DFT results

Compound	Symmetry	Method	Result
MoNaF₄	P2₁/c	r2SCAN+U	quadrupole coupling size (Mo) 2.77 MHz; highest NQR line (Mo) 0.825 MHz
CaCo2ZnGe2	P-3m1	r²SCAN	plasma frequency 4.36 eV; rms Fermi velocity 5.72 ×10⁵ m/s; resistivity times mean free path 15.5 ×10⁻¹⁶ Ω m²; lowest plasma frequency 2.30 eV; highest plasma frequency 5.09 eV; resistivity times mean free path along best axis 11.4 ×10⁻¹⁶ Ω m²
Nb6FeRu	I4/mmm	r²SCAN	elastic constant (C11) 276 GPa; elastic constant (C12) 169 GPa; elastic constant (C13) 134 GPa; elastic constant (C33) 296 GPa; elastic constant (C44) 57.4 GPa; elastic constant (C66) 68.1 GPa
Pd₃Sb	Pmmn	r²SCAN	field gradient Vzz (Sb) 2.72 ×10²¹ V/m²; field gradient's asymmetry (Sb) 0.87; quadrupole coupling size (Sb) 35.7 MHz; highest NQR line (Sb) 9.65 MHz
OsFe₂Cl₈	P1	r2SCAN+U+rVV10 shifted to the HSE06 gap	refractive index at 589 nm (at 16° from a) 1.85; refractive index at 589 nm (at 14° from b) 2.07; refractive index at 589 nm (nearly perpendicular to the ab plane) 2.18
spinel CrLiGeO₄	Imma	r2SCAN+U shifted to the HSE06 gap	onset of direct absorption at 1 per μm 5.27 eV; calculated onset above band gap 0.78 eV; onset of direct absorption at 10 per μm 6.16 eV; direct absorption at 589 nm 0.00 per μm; efficiency of an ideal solar cell 0.5 μm thick by direct absorption 0.0 %
SrSbAsO₆	P312	r2SCAN shifted to the HSE06 gap	refractive index at long wavelengths 1.79; electronic permittivity 3.21; refractive index at 589 nm 1.81; birefringence at long wavelengths 0.051; birefringence at 589 nm 0.055; Abbe number 49
Rh₆VMg₅	Cmmm	r²SCAN	interband ε2 (3 eV) 14; interband ε2 (5 eV) 5.8